DFT results

Li$_5$CuSe$_3$ in Imm2 by DD-RSH-CAM with spin-orbit coupling -> calculated energy by which the lowest direct gap exceeds the band gap with the DD-RSH-CAM functional 0.16 eV
Mn$_2$Ni$_{12}$P$_7$ in P$\bar{6}$ by r2SCAN -> formation enthalpy -0.53 eV/atom
Nb2CS2 in R-3m by r2SCAN+D3 -> net magnetic moment μ 0.00 μB/atom
LiCa$_2$GdS$_4$ in I4/mmm by r2SCAN -> density ρ 3.48 g cm⁻³, energy relative to the most stable decomposition products 8 meV atom⁻¹, cohesive energy 4.96 eV/atom
Zr$_5$Os$_3$C in P4/mmm by r2SCAN -> cell volume per atom 17.3 Å³ per atom
PON in I212121 by r2SCAN -> bulk modulus B 58 GPa; vs lab value: PON (cristobalite-type, I-42d): bulk modulus 80 GPa (298 K, rough Birch-Murnaghan fit to all P-V data, including above the 12-20 GPa transition, synchrotron X-ray diffraction compression)
RbBaCuC4 in R3m by HSE06 -> calculated bandgap 3.79 eV
CuMg2InSe4 in Pmn21 by HSE06 -> calculated bandgap 1.89 eV